DFT results

Task: estimate the WC result for the yttrium bismuth copper telluride YBiCu2Te4 [P2/m].
Answer: absorption edge at α = 10 μm⁻¹ 1.550 eV, reflectance at 589 nm 54.27 %, 589 nm refractive index 5.647, k (589 nm) 2.284, 193 nm refractive index 1.240 and k (193 nm) 1.993

Q: What does GGA-PBEsol give for ordered Al1.5Ga0.5Se3 [Cm] ((001) plane strained biaxially by -1.5%)?
A: The hole effective mass mh* harmonically averaged over directions is 0.413 m_e, the energy relative to the unstrained structure is 2.769 meV per atom and the mean in-plane stress σ∥ (positive = tensile) is -0.960 GPa.

Task: estimate the r²SCAN+rVV10 result for the Mg-Mn-Ru-Ga compound MgMnRu4Ga2 [P4/mmm] (remark: doubtful).
Answer: magnetic moment per atom 0.16 μB/atom

Q: What does rev-vdW-DF2 give for TeSe3O8 [Pm] (+2% uniaxial deformation along [010], cell otherwise fixed)?
A: The median photon energy hν for optical transitions is 6.063 eV, the energy relative to the unstrained structure is 1.662 meV per atom and the uniaxial normal stress (compression negative) is 2.176 GPa.

When NiTiO3 (R-3) is measured, the ordered moment is 2.25 μB (ilmenite, for Ni).
Q: What does PBEsol+SOC give for ilmenite NiTiO3 [R-3] (remark: not the ground state)?
A: The largest local magnetic moment (spin contribution) is 1.501 μB and the maximum absolute m_orb over all atomic sites is 0.144 μB.

Q: What does HSE give for CdNa2SiSe4 [I-42m]?
A: The ΔHf is -0.86 eV per atom.

Q: What does MACE-MPA-0 (machine-learned potential) give for the bismuth gallium aluminum nitride BiGa2AlN4 [Ama2]?
A: The volume is 13.3 Å^3/atom.

Task: estimate the G0W0+BSE result for C6H3Cl3 [C2/c] (-2.4% biaxial strain in the (001) plane).
Answer: Eb^exc of the direct-exciton ground state 1.838 eV and n(589 nm) with excitonic effects 1.768

Q: What does PBEsol+D3(BJ) give for the sodium mercury phosphide Na4HgP2 [R-3m] (+0.75% strain applied along the [0001] axis)?
A: The calculated lowest direct bandgap is 1.028 eV.

Task: estimate the r²SCAN result for the strontium platinum nickel oxide Sr2PtNiO6 [R-3] ((11-20) plane strained biaxially by -1%).
Answer: c 12.97 angstrom, mass density 7.485 g/cc, mean nearest-neighbor separation 2.035 angstrom, distance from oxygen to the closest atom in its first coordination shell 1.916 angstrom, maximum first-shell bond length around oxygen 2.021 angstrom and strain perpendicular to the (11-20) plane 1.004 %

Task: estimate the HSE06+D3 result for CuC2N3 [Cmcm] (+1% strain applied along the [001] axis).
Answer: maximum first-shell bond length around copper 1.810 angstrom

Task: estimate the MACE-MPA-0 (machine-learned potential) result for the tin bismuth lead oxide SnBi2PbO6 [R3].
Answer: C44 18.61 GPa, Poisson's ratio (Voigt–Reuss–Hill average) 0.391, polycrystalline longitudinal sound velocity 3.133 km s⁻¹, vt (polycrystal) 1.324 km s⁻¹ and Debye temperature ΘD from the average sound velocity 174.6 K